When CoScW [Imma] is calculated with MACE-MPA-0 (machine-learned potential), the lowest q = 0 optical phonon frequency ν_opt (minus sign if imaginary) is 66.64 cm^-1.
We ran HISS on C4MoV3 [P4/mmm] and found that its electronic density of states near the Fermi level (within about 0.4 eV) is 0.411 states/eV per atom.
We ran DFT (PBEsol) on CaCrS2 [P4/nmm] and found that its calculated density is 3.215 g/cm^3, its ⟨d_NN⟩ is 2.411 Å, its a is 4.365 Å, its unit-cell edge length c is 8.469 Å and its average nearest-neighbor distance at the 14-coordinate Ca site is 3.358 Å.
When Cs2F5In [P4/mmm] is calculated with SevenNet-0 (machine-learned potential), the elastic stiffness constant C44 is 6.45 GPa, the polycrystalline Poisson's ratio ν (Hill average) is 0.276, the longitudinal acoustic velocity (polycrystalline average) is 2.688 km s⁻¹, the transverse sound velocity v_t of the polycrystalline aggregate is 1.496 km s⁻¹ and the Θ_D (elastic) is 169.4 K.